Computed values

At the transition-state theory on ωB97M-V//r2SCAN+rVV10 level, the reaction NH3(g) → NH2* + H* (dissociative adsorption; NH2 goes to the Si atom and H to the C atom) at an atom of a step's edge and a top atom bonded to it (bare C and bare Si) on 4H-SiC(0001) with bilayer-height steps and H termination away from the reaction site (2.62 nm² supercell) (remark: r2SCAN+rVV10 missed its lab check on barriers) shows a log10 of the rate constant of crossing the barrier in s⁻¹ (from the adsorbed state, 1100 °C) of 10.2, a log10 of the rate constant of crossing the barrier in s⁻¹ (from the adsorbed state, 1350 °C) of 10.6 and a log10 of the rate constant of crossing the barrier in s⁻¹ (from the adsorbed state, 1600 °C) of 10.9.
At the optB88-vdW//rev-vdW-DF2 level, the (11-21) Nb1 Si2 surface (P6422) (outer planes as cut: NbSi2/Si/NbSi/Si at depths of 0.0/0.3/0.4/1.8 Å) (remark: not checked against measurements) shows a surface energy of 2.50 J/m2.
According to B2GP-PLYP-D3(BJ)//ωB97X-D3(BJ), the gas-phase dissociation Mo(iPrCp)2H2 → Mo(iPrCp)H2 + iPrCp (remark: not checked against measurements) has a bond dissociation energy at 0 K of 5.54 eV.
According to a mean-field microkinetic model on r2SCAN+rVV10//rev-vdW-DF2 (worse than guessing on published processes), the thermal ALD process for Mo3Si with MoF6 as the first precursor and SiH3CH3 as the second reactant on Si-terminated Mo3Si(110) (doses: 10 Pa for 2 s then 100 Pa for 10 s, with 5 s purges) (remark: this model missed its lab check; saturation is unsure, as dense layers rebuild the surface; no growth of Mo3Si, with solid C favoured; that may be false, as this functional puts deposition too far uphill; not yet steady) has a net Mo growth per cycle (100 °C) of 0.048 atoms/nm², a net Si growth per cycle (100 °C) of 0.0098 atoms/nm², a net Mo growth per cycle (200 °C) of 0.00 atoms/nm² and a net Si growth per cycle (200 °C) of 0.00 atoms/nm².
According to optB88-vdW on rev-vdW-DF2 geometries, an ordered monolayer of the phosphonic acid C6H7O3P (R-PO(OH)2 → RPO3H* + ½ H2, R = phenyl) on bare Ta(110) (5.21 molecules per nm², 2 per cell) (remark: not checked against measurements; a proton has passed between the heads, so the equation gives their average form) has a reaction energy per molecule (from the uncoated surface and the gas, negative if favourable) of -3.26 eV.
At the r2SCAN + a Boltzmann size-effect model level, Ni5Al3 (Cmmm) ((011) top surface, current along [100], single crystal with fully diffuse surfaces, with the a axis shorter than b) (remark: not checked against measurements; its bulk resistivity comes from a calculation that missed its lab check) shows a square-wire resistivity at 295 K (5 nm wide) of 33.9 μΩ cm, a square-wire resistivity at 295 K (10 nm wide) of 22.3 μΩ cm and a square-wire resistivity at 295 K (20 nm wide) of 16.3 μΩ cm.
According to DFT (r2SCAN), silicon at the (11-21)[1-100] symmetric tilt grain boundary in hcp ruthenium (solute coverage of one atom per 0.84 nm²) (remark: not checked against measurements; the host has moments that may be an artifact) has a free-surface segregation energy from a substitutional site in bulk Ru (negative if bound) (solute at its most stable site on either fracture surface) of -1.95 eV.
At the DFT (r2SCAN) level, a substitutional ruthenium impurity at the tin site in tetragonal rutile SnO2 (global-minimum configuration found for each charge state) (remark: not checked against measurements) shows a relaxation volume (charge +1, Fermi level at the valence band top) of -5.0 Å³ and a relaxation volume (charge +1, Fermi level at the conduction band bottom) of 3.6 Å³.
According to RPBE ΔSCF on r2SCAN+rVV10 geometries, a Ga atom (in CH3Ga; bonded to C, and to 4 W of the surface) of reacted GaMe3 (split into CH3Ga (on W) and 2 × CH3 (on W)) on clean W(110) (at a coverage of 0.88/nm²) (remark: not checked against measurements; other products may be lower) has a core-level Ga 2p3/2 binding-energy shift (relative to Ga bonded to 3 C in gaseous GaMe3, after adding the adsorbate-free surface's work function) of -2.52 eV.
At the rev-vdW-DF2 on r2SCAN+rVV10 geometries level, one Hf atom on free-standing pristine hexagonal bilayer SiO2 (remark: the same calculation in r2SCAN+rVV10 missed its lab check) shows an energy relative to the free atom (at the transition state for passing through) of 0.12 eV.
At the r2SCAN+rVV10 level, a substitutional nitrogen impurity at the selenium site in As1 Ge1 Se1 (Pnna) shows a unpaired electrons (charge +1) of 0.0, a unpaired electrons (charge 0) of 1, a unpaired electrons (charge -1) of 0.0 and a local moment on the N atom (charge 0, in its PAW sphere) of 0.47 μB.
According to r2SCAN+rVV10, the reaction O-H* + O-HfBr3* → (O)2HfBr2* + HBr (later ligand exchange; following O-H* + HfBr4 → O-HfBr3* + HBr; the grafted Hf is bonded to one O and one OH of the surface) on amorphous SiO2 surface with an OH density of 4.1 nm⁻² (1.45 nm² supercell) (remark: one patch of a glass that a learned potential made) has a zero-point correction to the activation barrier of -0.17 eV and a zero-point correction to the reaction energy (to the separated products) of -0.17 eV.